DFT results

Q: What does r²SCAN + transition-state theory with r²SCAN vibrations give for interstitial Al in Re2Al in I4/mmm (remark: this method missed its lab check on diffusion in compounds; a lower path may exist)?
A: The log10 of the defect's own diffusion coefficient in cm²/s at 300 °C (in the basal plane) is -3.9.

Q: What does PBEsol + transition-state theory with r²SCAN vibrations give for the point defect Si$_{i}$ in MoSi$_2$ (moly disilicide) in I4/mmm, tetragonal (remark: the same calculation in r2SCAN missed its lab check on diffusion in compounds)?
A: The log10 of the defect's own diffusion coefficient in cm²/s at 300 °C (in the basal plane) is -5.7.